Computed values

## orthorhombic cerium ytterbium selenide (CeYbSe₃) [Cmcm, No. 63]
r2SCAN+rVV10 results
states at the Fermi level per eV per atom of its element (Ce 5d): 0.060
states at the Fermi level per eV per atom of its element (Ce 4f): 4.30
states at the Fermi level per eV per atom of its element (Yb 5d): 0.056
states at the Fermi level per eV per atom of its element (Yb 4f): 3.26
states at the Fermi level per eV per atom of its element (Se 4p): 0.15

## Ca4Ir8P7 [P21/m]
r²SCAN results
states at the Fermi level per eV per atom of its element (Ca 3d): 0.31
states at the Fermi level per eV per atom of its element (Ir 5d): 0.43
states at the Fermi level per eV per atom of its element (P 3p): 0.27

## rhombohedral intermetallic Sr₅Ga₉ [R3̄m, No. 166]
r²SCAN results
states at the Fermi level per eV per atom of its element (Sr 4d): 0.29
states at the Fermi level per eV per atom of its element (Ga 4s): 0.037
states at the Fermi level per eV per atom of its element (Ga 4p): 0.26

## ScNi2Cu4 [I4/mmm]
r²SCAN results
states at the Fermi level per eV per atom of its element (Sc 3d): 0.73
states at the Fermi level per eV per atom of its element (Ni 3d): 0.62
states at the Fermi level per eV per atom of its element (Cu 3d): 0.10

## tetragonal intermetallic ZrTi₄Cu [P4/mmm, No. 123]
r²SCAN results
states at the Fermi level per eV per atom of its element (Zr 4d): 1.21
states at the Fermi level per eV per atom of its element (Ti 3d): 0.72
states at the Fermi level per eV per atom of its element (Cu 3d): 0.077

## tetragonal intermetallic Ni₆Cu₂Al [P4₂/mnm, No. 136]
r²SCAN results
states at the Fermi level per eV per atom of its element (Ni 3d): 1.04
states at the Fermi level per eV per atom of its element (Cu 3d): 0.21
states at the Fermi level per eV per atom of its element (Al 3p): 0.17

## tetragonal intermetallic Mg₄Rh₃Pt [I4/mmm, No. 139]
r²SCAN results
states at the Fermi level per eV per atom of its element (Rh 4d): 0.60
states at the Fermi level per eV per atom of its element (Pt 5d): 0.23

## rhombohedral intermetallic NbV₂Mo₂ [R3̄m, No. 166]
r²SCAN results
states at the Fermi level per eV per atom of its element (Nb 4d): 0.50
states at the Fermi level per eV per atom of its element (V 3d): 0.95
states at the Fermi level per eV per atom of its element (Mo 4d): 0.33